Simulation summary

Q: What does harmonic transition-state theory on r²SCAN+rVV10//rev-vdW-DF2 give for the reaction Ir(CH2CHCHCH2)(Cp)* + O* → Ir(CH2CHCCH2)(Cp)* + OH* on Ir(211) precovered with 7.7 O per nm² (slab cell with a surface area of 1.82 nm²) (remark: the same calculation in rev-vdW-DF2 missed its lab check on clean surfaces' barriers; may be too fast, as any rise to the separated fragments isn't counted)?
A: The common logarithm of the rate constant of the forward reaction in s⁻¹ per site, at 200 °C and unit coverages is 2.3, the common logarithm of the rate constant of the forward reaction in s⁻¹ per site, at 300 °C and unit coverages is 4.3 and the common logarithm of the rate constant of the forward reaction in s⁻¹ per site, at 400 °C and unit coverages is 5.7.